First-principles data

When the (012) face of C2InV5 (Immm) is calculated with r2SCAN, the surface energy per unit area is 2.2 J/m^2.

We ran PBEsol on the (103) face of Hf2Si (I4/mcm) and found that its surface energy per unit area is 2.6 J/m^2.

When the (110) face of Mg5SnY6 (Cmmm) is calculated with r2SCAN, the surface energy per unit area is 1.1 J/m^2.

When the (111) surface of Hf4NiGa (P4/mcc) (no spin) is calculated with PBEsol, the surface energy per unit area is 2.1 J/m^2.